Simulation summary

Ga2PdF6 (Fm-3m) by LDA => calculated energy gap 0.81 eV
PbLaKF6 (P3) by RS-DDH => calculated energy gap 8.16 eV